First-principles data

Q: What does HISS give for the (100) surface of In2Al3P2As3 (space group C2) (13.6 Å film)?
A: The calculated band gap is 1.97 eV.